With r²SCAN, we obtain for nitrogen incorporated on the oxygen sublattice (site 1 of 8) in Ti₂TaNbO₈ (Cm) (1 in 32) a lattice constant a of 12.24 angstrom, a lattice parameter b of 3.932 angstrom, a c of 6.630 angstrom, an average distance from the dopant site to its 3 nearest neighbors of 1.960 angstrom and a per-atom volume change ΔV/V0 of -0.200 %.